Simulation summary

Crystal & Symmetry & Case & Theory & Remark & Result & experiment \\
\hline
tetragonal Dy2RePt3Si4 & P-4m2, no. 115 & - & MACE-MPA-0 (machine-learned potential) & - & elastic stiffness c44 58.01 GPa; νH 0.341; longitudinal wave speed cL in a polycrystal 4.519 km/s; aggregate shear-wave velocity VS 2.219 km/s; elastic Debye temperature θD 287.4 K & - \\
trigonal Hf2SnS4Se2 & P3m1, no. 156 & ε_biax = -0.75% in the (0001) plane & r²SCANh & - & calculated electronic band gap 1.3 eV & - \\
orthorhombic Sr3C & Cmme, no. 67 & external pressure of 0.5 GPa & r2SCAN meta-GGA & - & V/N 36 Å3/atom & - \\
Ruddlesden-Popper Ba4Zr3S10 & I4/mmm, no. 139 & uniaxial strain ∥ [110]: -3% & PBE0 & - & calculated minimum direct band gap 2.045 eV; strain energy per atom 6.775 meV per atom; uniaxial stress (+ tensile, − compressive) -2.774 GPa & - \\
tetragonal CeLuK2F8 & P4/mmm, no. 123 & - & DFT (PBEsol) & - & net magnetization 0.1 μB/atom & - \\
trigonal bismuth oxyfluoride & P3m1, no. 156 & - & HSE06+D3 & doubtful: it relaxed to a cell whose proportions differ from the given one's by over 8% & calculated electronic band gap 2.9 eV & BiOF (P4/nmm): band gap 3.6 eV (direct) \\
orthorhombic Pt5Ga3 & Pbam, no. 55 & uniaxial strain ∥ [001]: -3% & DFT (PBEsol) & - & density of states within about 0.4 eV of the Fermi energy 0.285 states/eV per atom; strain energy per atom 5.329 meV per atom; uniaxial stress (+ tensile, − compressive) -3.710 GPa & - \\
rhombohedral LaCuF6 & R-3, no. 148 & - & HSE06 hybrid DFT & - & calculated electronic band gap 3.7 eV & - \\
tetragonal AlPd2Cu & P4/mmm, no. 123 & - & DFT (PBEsol) & - & bulk modulus 182 GPa & - \\
tetragonal LaPdGa2Si & I4mm, no. 107 & - & DFT-LDA & - & density of states within about 0.2 eV of the Fermi energy 0.351 states/eV per atom & - \\
trigonal TaMoFe4 & P-3m1, no. 164 & - & DFT (PBEsol) & doubtful & V/N 12 Å3/atom & - \\
Ni2Au3CuSn6 & P-31c & - & DFT (PBEsol) & - & density of states within about 0.4 eV of the Fermi energy 0.398 states/eV per atom & - \\
rhombohedral In6MoO12 & R-3, no. 148 & - & mBJ & doubtful & harmonic mean of the directional hole effective masses 2.442 m_0 & - \\
alpha-oxygen & - & uniaxial strain ∥ [010]: -1% & BEEF-vdW & - & largest on-site spin moment 0.821 μB; strain energy per atom 0.177 meV per atom; uniaxial stress (+ tensile, − compressive) -0.094 GPa & - \\
TiOsFeAl & F-43m & +3.6% biaxial strain in the (001) plane, other dimensions held & WC & - & net magnetization 0.2 μB/atom & - \\
tetragonal LaCu2Ga2 & P4/nmm, no. 129 & - & PET-OMat-S (machine-learned potential) & - & elastic stiffness c44 18.56 GPa; νH 0.375; longitudinal wave speed cL in a polycrystal 3.944 km/s; aggregate shear-wave velocity VS 1.764 km/s; elastic Debye temperature θD 223.5 K & - \\